Sc2Se in Pnma, (100) surface, 7.2 Å film
functional: PBEsol
density of states within about 0.2 eV of the Fermi level: 1.109 states/eV per atom

tetragonal indium bismuth telluride InBi3Te4 (100) in I4/mmm, tetragonal, t_film = 16.0 Å
functional: r2SCAN
remark: doubtful
density of states within about 0.2 eV of the Fermi level: 0.457 states/eV per atom

rhombohedral Sc4Ag2CuAl intermetallic in R-3m, rhombohedral, (11-20)-oriented surface, t_film = 11.8 Å
functional: r2SCAN+D3(BJ)-ATM
density of states within about 0.2 eV of the Fermi level: 0.856 states/eV per atom

hexagonal yttrium niobium nitride YNbN2 (11-20) in P63/mmc, hexagonal, t_film = 6.3 Å
functional: LDA
density of states within about 0.2 eV of the Fermi level: 0.538 states/eV per atom

Ca3Mg4La in P4/mmm
functional: r2SCAN+SOC
density of states within about 0.2 eV of the Fermi level: 0.963 states/eV per atom

orthorhombic manganese aluminum germanide MnAl2Ge (001) in Cmcm, orthorhombic, t_film = 3.9 Å
functional: PBEsol+SOC
density of states within about 0.2 eV of the Fermi level: 0.518 states/eV per atom
largest spin moment on one atom: 0.464 μB
largest orbital moment on one atom, in size: 0.004 μB

tetragonal ytterbium copper antimonide YbCuSb2 in P4/nmm, tetragonal
functional: r2SCAN
remark: doubtful
density of states within about 0.2 eV of the Fermi level: 0.914 states/eV per atom

rhombohedral niobium tungsten carbide Nb3WC4 (11-20) in R-3m, rhombohedral, t_film = 6.3 Å
functional: HSE12
remark: doubtful
density of states within about 0.2 eV of the Fermi level: 0.283 states/eV per atom

rhombohedral Hf3S2SeTe3 in R3, rhombohedral, 2D form, 2 ML
functional: rVV10
density of states within about 0.2 eV of the Fermi level: 0.222 states/eV per atom

CoCu4, (0001) film, about 10 Å thick ({111} on the underlying cubic axes), with Ru for the outermost Cu
functional: LDA (VWN)
density of states within about 0.2 eV of the Fermi level: 1.269 states/eV per atom
spin polarisation near the Fermi level: -12.31 %
largest spin moment on one atom: 1.609 μB

orthorhombic hafnium niobium boride HfNb2B4 in Immm, orthorhombic
functional: HSEsol
density of states within about 0.2 eV of the Fermi level: 0.132 states/eV per atom

InBiS2, (100) film, about 12 Å thick (on the ordered crystal's own axes), with Se for the outermost S
functional: PBEsol
density of states within about 0.2 eV of the Fermi level: 0.125 states/eV per atom

tetragonal copper manganese telluride Cu4MnTe4 (001) in I-42m, tetragonal, t_film = 11.8 Å
functional: r2SCAN
density of states within about 0.2 eV of the Fermi level: 0.447 states/eV per atom
spin polarisation near the Fermi level: 25.39 %
largest spin moment on one atom: 3.921 μB

monoclinic titanium niobium nitride Ti2Nb3N5 in C2/m, monoclinic
functional: WC
density of states within about 0.2 eV of the Fermi level: 0.431 states/eV per atom

tetragonal MgSc3Ni2 intermetallic in P4/mmm, tetragonal, (110)-oriented surface, t_film = 8.9 Å
functional: PBEsol
density of states within about 0.2 eV of the Fermi level: 0.829 states/eV per atom

NiB in Pnma, (001) surface, 11.8 Å film
functional: r2SCAN
density of states within about 0.2 eV of the Fermi level: 0.382 states/eV per atom

cubic MoZn3 intermetallic in Pm-3m, cubic, (111)-oriented surface, t_film = 11.0 Å
functional: PBEsol
density of states within about 0.2 eV of the Fermi level: 0.551 states/eV per atom

tetragonal Pt2Ni3 intermetallic in I4/mmm, tetragonal, (101)-oriented surface, t_film = 7.9 Å
functional: PBEsol
density of states within about 0.2 eV of the Fermi level: 1.791 states/eV per atom
spin polarisation near the Fermi level: -55.75 %
largest spin moment on one atom: 0.854 μB

tetragonal PrCu9Cd2 intermetallic in P4/mbm, tetragonal, (100)-oriented surface, t_film = 4.2 Å
functional: PBEsol
density of states within about 0.2 eV of the Fermi level: 1.037 states/eV per atom
spin polarisation near the Fermi level: 57.55 %
largest spin moment on one atom: 2.082 μB

Zr3TiN4 in I4/mmm, (100) surface, 6.7 Å film
functional: r2SCAN
remark: doubtful
density of states within about 0.2 eV of the Fermi level: 0.394 states/eV per atom

monoclinic Au3Ag6In2 intermetallic in C2/m, monoclinic, (001)-oriented surface, t_film = 10.1 Å
functional: HSE12s
remark: doubtful
density of states within about 0.2 eV of the Fermi level: 0.262 states/eV per atom

Ru4Ir5 in I4/mmm, (110) surface, 11.4 Å film
functional: PBEsol
density of states within about 0.2 eV of the Fermi level: 1.170 states/eV per atom

rhombohedral BaSrMgPd intermetallic in R3m, rhombohedral, (11-20)-oriented surface, t_film = 9.1 Å
functional: r2SCAN
density of states within about 0.2 eV of the Fermi level: 0.636 states/eV per atom

orthorhombic MnNi5 intermetallic in Cmmm, orthorhombic
functional: HSE06
density of states within about 0.2 eV of the Fermi level: 0.285 states/eV per atom
spin polarisation near the Fermi level: -17.00 %
largest spin moment on one atom: 3.849 μB

tetragonal yttrium cobalt silicide YCo2Si2 (100) in I4/mmm, tetragonal, t_film = 9.6 Å
functional: r2SCAN
density of states within about 0.2 eV of the Fermi level: 0.682 states/eV per atom

211 MAX phase Hf2AlC (10-10), t_film = 14.0 Å
functional: HSE06
density of states within about 0.2 eV of the Fermi level: 0.331 states/eV per atom

Hf2ZrNbS8 in Pm, sheet, 2 layers
functional: r2SCAN+rVV10+SOC
density of states within about 0.2 eV of the Fermi level: 0.330 states/eV per atom

CrCo2 in Cmcm, (001) surface, 5.9 Å film
functional: PBEsol
remark: doubtful
density of states within about 0.2 eV of the Fermi level: 1.216 states/eV per atom
spin polarisation near the Fermi level: -12.42 %
largest spin moment on one atom: 0.984 μB

Mg3Ir2Ag, (110) film, about 11 Å thick (on the ordered crystal's own axes), with Pd for the outermost Ag
functional: BEEF-vdW
density of states within about 0.2 eV of the Fermi level: 0.470 states/eV per atom

tetragonal TiGaAl intermetallic in I41/amd, tetragonal, (001)-oriented surface, t_film = 18.0 Å
functional: PBEsol
density of states within about 0.2 eV of the Fermi level: 0.451 states/eV per atom

AlB2-type titanium diboride (10-11) in P6/mmm, hexagonal, t_film = 6.1 Å
functional: r2SCAN
density of states within about 0.2 eV of the Fermi level: 0.332 states/eV per atom

tetragonal Pd5Au4Bi intermetallic in P4/mmm, tetragonal, (110)-oriented surface, t_film = 4.7 Å
functional: PBEsol
density of states within about 0.2 eV of the Fermi level: 0.698 states/eV per atom